Q: What does hybrid DFT (HSE06) give for Ga₂HfO₅ [C2/m]?
A: The atomic volume is 12.9 Å3/atom.

Q: What does r²SCAN+rVV10 give for Bi₄Te₃S₃ [R3m]?
A: The E_form is -0.35 eV per atom.

Q: What does PBEsol+U give for CsYFeS₃ [Cmcm]?
A: The maximum phonon frequency ω_max at the Gamma point (no NAC) is 321 cm^-1, the strongest IR peak wavenumber is 186 cm^-1, the relative contribution of the strongest band to the total infrared intensity is 35 %, the integrated intensity of the strongest infrared band is 1038 km/mol per formula unit and the volume-normalised total infrared band strength is 18.79 km/mol per Å³.

Task: estimate the DFT-PBEsol result for Fe2CoNi5 [I4/mmm].
Answer: phonon contribution to the resistivity at T = 300 K along the best-conducting axis 1.99 μΩ cm, mean spin polarisation of the phonon-limited current 92 %, magnitude of the mean spin polarization P of the phonon-limited conductivity 92 % and phonon-limited current spin polarization P, maximized over direction 93 %